DFT results

the gas-phase oxygen transfer Pt(CH3)2(CO)2 + N2O → PtO(CH3)2(CO)2 + N2 by ωB97X-D3(BJ) => q(Pt) (Hirshfeld, reactant 1) 0.27 e, d(N–O) of the reacting bond in the second reactant 1.18 Å, Mayer bond order of the reacting N-O bond in the second reactant 1.74, Hirshfeld charge of the reacting N atom in the second reactant 0.22 e